PET-OMat-S (machine-learned potential) predicts that Pt2YB2C [I4/mmm, No. 139] has a compression modulus of 205 GPa.

r²SCAN predicts that CdIn2SiO6 [R3] has a lattice constant a of 5.412 angstrom, a c of 26.47 angstrom, a ρ of 6.917 g/cm³, an average nearest-neighbor distance of 1.911 angstrom, a minimum distance from In to its nearest neighbors of 2.084 angstrom and a maximum distance from In to its first-shell neighbors of 2.337 angstrom.

PBEsol gives CaGe2O5 [P-1] (+2% biaxial strain in the (010) plane) a strain energy per atom of 7.358 meV atom⁻¹ and a ⟨σ∥⟩ (tension positive) of 5.132 GPa.

r²SCAN predicts that PuCl3 [P6_3/m, No. 176] (remark: doubtful: it includes the strain energy of another functional's geometry) has a formation energy from the elements of -2.41 eV per atom. Measurements on it find a formation enthalpy of -959.6 kJ/mol (298 K).

TASK predicts that Ga3Se2S [P3m1, No. 156] (biaxially strained by +1.5% in the (0001) plane) has a reciprocal of the direction-averaged inverse hole effective mass of 0.540 m_e.

PET-OMat-S (machine-learned potential) gives Ni4PtCoPd6 [Amm2, No. 38] a compression modulus of 172 GPa.

HSE06 predicts that La2LiO3H [Immm, No. 71] (remark: doubtful: it includes the strain energy of another functional's geometry) has a formation energy from the elements of -2.70 eV per atom.

WC predicts that TaAlN2O [P4mm, No. 99] (external pressure of 10 GPa) has a CBM effective mass of 0.52 m_e.